Computed values

alpha-VO(TeO3) [P21/c], (001) surface, ending in O over OTe / r²SCAN+U / energy of the lowest unoccupied surface state below the CBM: 0.12 eV / mean of the two principal surface stresses (tension positive): 1.3 N/m
Cs2InP2Rb [Ibam], Rb vacancy, in the growth that favours it most / r²SCAN+rVV10 with HSE06 band edges / defect formation energy at mid-gap: 0.55 eV
PbxMg1−xS (x = 0.109) [Fm-3m], randomly mixed alloy / r²SCAN+rVV10 / mean Pb–S NN distance: 2.82 Å / mean Mg–S NN distance: 2.63 Å
rock-salt BaTe, Te self-interstitial, in the growth that favours it most / r²SCAN+rVV10 with HSE06 band edges / defect formation energy at mid-gap: 1.69 eV